Task: estimate the DFT-r2SCAN result for a neutral B interstitial defect in Pd₂RhY₃Mg₃ (P31m, #157) (27-atom cell, from the pure elements).
Answer: ΔEf 1.03 eV

Q: What does TM give for AlY₆Sb₂ (P6̄2m, #189)?
A: The density of states N(E) averaged over approximately EF ± 0.4 eV is 1.318 states/eV per atom.

Task: estimate the DFT-r2SCAN result for a Li dopant on a Co site in Heusler FeCo₂Si (1 in 16).
Answer: density of states N(E) averaged over approximately EF ± 0.4 eV 0.408 states/eV per atom, near-EF spin polarization -32.02 %, M_tot per cell 45.3 Bohr magnetons and maximum spin magnetic moment on a single atom 3.057 Bohr magnetons

Q: What does PET-OMAD-S+D3(BJ) (machine-learned potential) give for Mg4AlGa3Te4Se6 (Cm)?
A: The G_Hill is 16.48 GPa, the E_Hill is 44.01 GPa, the highest zone-center phonon frequency of the computed cell is 366.9 cm^-1, the E_mix (ref. Mg₂Ga₂Te₂Se₃ and Mg₂Al₂Te₂Se₃, both P3̄m1) is -0.318 meV atom⁻¹ and the Hill-averaged Poisson ratio is 0.335.

Task: estimate the vdW-DF2 result for a (110)-oriented GaIrFeTi surface (F4̄3m, #216) (6.3 Å film).
Answer: density of states N(E) averaged over approximately EF ± 0.2 eV 0.888 states/eV per atom, near-EF spin polarization -28.45 % and maximum spin magnetic moment on a single atom 1.743 Bohr magnetons

Q: What does LDA+U give for Cu substituting for Sn in LiNbO3-type ZnSnO3 (R3c) (1 in 8) (remark: doubtful: the moment doesn't fit the electron count, so bands are partly filled on this k-mesh)?
A: The M_tot per cell is 1.157 Bohr magnetons and the maximum spin magnetic moment on a single atom is 0.762 Bohr magnetons.

Q: What does DFT-r2SCAN give for a neutral Al-on-Zn antisite defect in AlCrZnS₄ (Imma, #74) (28-atom cell, from the pure elements)?
A: The ΔEf is 0.05 eV.

Q: What does rVV10 give for an atomically thin sheet of In₄S₂Se₃Te (Pm, #6) (2 layers) (remark: doubtful)?
A: The workfunction is 5.88 eV.

Task: estimate the DFT-r2SCAN result for the (100) surface of Hf3Si (I4/mmm) (6.2 Å film).
Answer: workfunction 4.00 eV

Task: estimate the HSEsol result for a (110)-oriented B2 AuSc surface (19.0 Å film) (remark: doubtful: it includes the strain energy of another functional's geometry).
Answer: surface energy per unit area 1.33 J m-2

Q: What does DFT-PBEsol give for a (001)-cut slab of Al₂NiTi (about 12 Å thick (on the ordered crystal's own axes), with Ag for the outermost Al)?
A: The average distance from each atom to its closest neighbor is 2.438 angstrom, the thickness between the outermost atoms is 12.07 angstrom and the nearest-neighbor distance between a substituted site and the rest of the film is 2.570 angstrom.

Q: What does DFT-PBEsol give for Ga-III?
A: The density of states N(E) averaged over approximately EF ± 0.2 eV is 0.351 states/eV per atom and the average Fermi velocity is 17.43 10⁵ m/s.